First-principles data

When PbSe2 (I4/mcm) is calculated with LC-ωPBE, the atomic volume is 26.3 Å³ per atom. We ran WC on B2NP (P-4m2) (-1% biaxial strain in the (001) plane) and found that its atomic volume is 8.5 Å³ per atom.